Compound; Space group; System; Theory; Remark; Result
orthorhombic ZnAl2O4 (zinc aluminate); Imma; -; DFT-HSE06; -; theoretical band gap 5.18 eV
orthorhombic Ca2HgF6; Immm; +2.4% isotropic strain within the (001) plane; DFT-HSE06; -; theoretical band gap 5.11 eV
rhombohedral KCuCl2; R-3m; +1% isotropic strain within the (0001) plane; DFT-r2SCAN; -; "energy relative to the unstrained cell 0.212 meV/atom; mean in-plane stress, positive in tension 0.096 GPa"
tetragonal Ir2MnGa; P4/mmm; -; LDA (VWN); -; magnetic moment 1.04 μB per atom
tetragonal NaHSe (sodium hydroselenide); I4mm; -; TM; doubtful; hole mass (harmonic mean over directions) 0.684 m_e
monoclinic Sr2ZnAl3; Cm; -; DFT-PBEsol; -; formation energy -0.26 eV per atom
BiTeF; P3m1; -; PBEsol+D3(BJ); doubtful: it relaxed to a cell whose proportions differ from the given one's by over 8%; "elastic constant C13 40.72 GPa; elastic constant C33 45.43 GPa; elastic constant C44 26.16 GPa; Poisson's ratio (Hill average) 0.318"
Sr2Ca2Mg2SbAsP2; Cm; -; r2SCAN+D3(BJ); -; electron effective mass 0.35 electron masses
orthorhombic NbW; Cmmm; -; r2SCAN+D3(BJ); -; formation energy -0.04 eV per atom
MgO; P3m1; +2.4% shear strain between [1-100] and [11-20]; AM05; -; "energy relative to the unstrained cell 0.919 meV/atom; shear stress 0.975 GPa"
WRu2Ni; P4/mmm; +2% uniaxial strain along [001]; MACE-MPA-0 (machine-learned potential); without LO-TO splitting; highest zone-center phonon 201 cm⁻¹
cubic Y3GaO; Pm-3m; -; DFT-PBEsol; -; volume 20.0 Å³ per atom
cubic ScMoCr4; F-43m; -; DFT-r2SCAN; -; formation energy 0.25 eV per atom
CsRb3Te2; P-4m2; -; DFT-PBEsol; -; volume 51.7 Å³ per atom
tetragonal HfSn2; I4/mcm; -; DFT-PBEsol; -; formation energy -0.21 eV per atom
rhombohedral Ca2OS; R-3m; -; MACE-MPA-0 (machine-learned potential); -; volume 18.3 Å³ per atom